Calculated properties

SmRuGe (P4/nmm) / HSE06 / DOS near EF (about ±0.2 eV) 0.313 states/eV per atom / spin polarisation in the vicinity of the Fermi level 73.83 % / highest spin magnetic moment among all atomic sites 5.807 μ_B
Ba₃Sr₂Ca (Cmmm, orthorhombic) / r2SCAN+SOC / DOS near EF (about ±0.2 eV) 1.375 states/eV per atom
rock-salt InAs (Fm-3m, cubic) / WC / DOS near EF (about ±0.2 eV) 0.581 states/eV per atom / average electron speed at the Fermi level 8.388 10⁵ m/s
Cr3Pd7 (C2/m), (010) surface, 7.7 Å film / r2SCAN (remark: not the ground state) / DOS near EF (about ±0.2 eV) 0.949 states/eV per atom / spin polarisation in the vicinity of the Fermi level 68.80 % / highest spin magnetic moment among all atomic sites 3.848 μ_B
V4Al3 (I4/mmm), (100) surface, 7.8 Å film / r2SCAN / DOS near EF (about ±0.2 eV) 0.817 states/eV per atom
Mg₄La₂PtAg (Amm2, orthorhombic), (010) face, film 8.8 angstroms in thickness / HSE06 / DOS near EF (about ±0.2 eV) 0.569 states/eV per atom
Hf₆PtSe₂ (P-62m, hexagonal), (10-10) face, film 6.4 angstroms in thickness / HSE06 / DOS near EF (about ±0.2 eV) 0.757 states/eV per atom
Ba₄Au₃, film, in (10-11) orientation,, ≈9-Å-thick layer / BLYP / DOS near EF (about ±0.2 eV) 0.878 states/eV per atom
NbSeTe (R3m, rhombohedral), ultrathin sheet, 3-layer / HSE06+D3(BJ) / DOS near EF (about ±0.2 eV) 0.801 states/eV per atom
FeCoNi3 (I4mm), (110) surface, 6.9 Å film / TM / DOS near EF (about ±0.2 eV) 1.129 states/eV per atom / spin polarisation in the vicinity of the Fermi level -69.37 % / highest spin magnetic moment among all atomic sites 3.018 μ_B
W₂MoCrN₄ (P-6m2, hexagonal), (11-20) face, film 5.6 angstroms in thickness / PBEsol / DOS near EF (about ±0.2 eV) 0.582 states/eV per atom
Pd₃AuCu (C2/c, monoclinic), (001) face, film 6.7 angstroms in thickness / MS-PBEl / DOS near EF (about ±0.2 eV) 1.207 states/eV per atom
CaCu₉Cd₂, film, in (100) orientation,, thickness ≈ 8 Å, Zn substituted for the outermost Cd / SG4 (remark: doubtful) / DOS near EF (about ±0.2 eV) 0.331 states/eV per atom
MgTi₂Nb (P4/mmm, tetragonal), (110) face, film 9.3 angstroms in thickness / optB88-vdW / DOS near EF (about ±0.2 eV) 1.446 states/eV per atom
WTi₃C₄ (I4/mmm, tetragonal) / HSE06 / DOS near EF (about ±0.2 eV) 0.223 states/eV per atom
TiMo₃ (Cmmm, orthorhombic), (010) face, film 4.5 angstroms in thickness / TASK (remark: doubtful) / DOS near EF (about ±0.2 eV) 1.121 states/eV per atom